Computed values

Crystal, Space group, Functional, Remark, E_form [eV/atom]
BaAs2Bi, C2/m, PET-OMAD-S (machine-learned potential), -, -0.50
MgCd2ZnSe4, "R3m, No. 160", WC, -, -0.73
HfTeH2, "R3m, No. 160", PBEsol+D3(BJ)+SOC, -, -0.64
LuPt2Si2, "I4/mmm, No. 139", OFR2, doubtful: it includes the strain energy of another functional's geometry, -0.96
YScGe, "P4/nmm, No. 129", HSE06 hybrid DFT, -, -0.86
BaYAgSTe2, Cmcm, GGA-PBEsol, -, -1.42
SrLa2Ga3, "P4/mmm, No. 123", GGA-PBEsol, -, -0.48
Hg3ZnTe4, Pm, AM05, doubtful: it includes the strain energy of another functional's geometry, -0.22